DFT results

compound, case, theory, remark, result
layered hexagonal (held flat) AlN with C on 4.17% of the anion sites and O on 4.17% of the anion sites, "stress-free, Al48C2N44O2 cell", r2SCAN+rVV10, -, mean Bader charge of Al 2.53 e; mean Bader charge of N -2.53 e; mean Bader charge of O -1.81 e; mean Bader charge of C -3.17 e
zinc blende AlN with Si on 8.33% of the cation sites and C on 8.33% of the anion sites, "stress-free, one quasi-random Al44Si4C4N44 cell", r2SCAN+rVV10, -, mean Bader charge of Al 2.49 e; mean Bader charge of Si 3.04 e; mean Bader charge of C -3.01 e; mean Bader charge of N -2.49 e
cubic zinc-blende AlN with 12.5% of the cations substituted by Sr and 12.5% by Ge, "stress-free, one quasi-random Al36Sr6Ge6N48 cell", r2SCAN+rVV10, -, mean Bader charge of Al 2.48 e; mean Bader charge of Ge 2.00 e; mean Bader charge of Sr 1.41 e; mean Bader charge of N -2.29 e
"(Mg, Ge)-codoped AlN in the rocksalt structure (25% and 25% of cation sites, respectively)", "stress-free, one quasi-random Al24Mg12Ge12N48 cell", r2SCAN+rVV10, -, mean Bader charge of Al 2.53 e; mean Bader charge of Ge 2.15 e; mean Bader charge of Mg 1.72 e; mean Bader charge of N -2.23 e
polar o-Hf0.5Zr0.5O2 with 12.5% of the cations replaced by Al and 3.12% of the O sites left vacant as compensation, "clamped to the polar phase's (111) plane at 0% biaxial strain, in its own lowest orientation, one quasi-random Hf14Zr14Al4O62 cell", r2SCAN+rVV10, the best-oriented polar phase is strongly distorted, mean Bader charge of Al 2.59 e; mean Bader charge of Hf 2.72 e; mean Bader charge of Zr 2.68 e; mean Bader charge of O -1.39 e
rock salt AlN with In on 12.5% of the cation sites and Gd on 12.5% of the cation sites, "stress-free, one quasi-random Al36In6Gd6N48 cell", r2SCAN+rVV10, -, mean Bader charge of Al 2.51 e; mean Bader charge of Gd 1.90 e; mean Bader charge of In 1.66 e; mean Bader charge of N -2.33 e
rock salt Al0.67Sc0.33N with Si on 8.33% of the cation sites and C on 8.33% of the anion sites, "stress-free, one quasi-random Al28Sc16Si4C4N44 cell", r2SCAN+rVV10, -, mean Bader charge of Al 2.52 e; mean Bader charge of Sc 1.88 e; mean Bader charge of Si 2.94 e; mean Bader charge of N -2.31 e; mean Bader charge of C -2.74 e
"vacancy-compensated Al-doped Hf0.5Zr0.5O2 in the antipolar Pbca structure, 6.25% Al on cation sites, 1.56% V_O on O sites", "clamped to the polar phase's (001) plane at +1% biaxial strain, in its own lowest orientation, one quasi-random Hf15Zr15Al2O63 cell", r2SCAN+rVV10, -, mean Bader charge of Al 2.59 e; mean Bader charge of Hf 2.73 e; mean Bader charge of Zr 2.68 e; mean Bader charge of O -1.37 e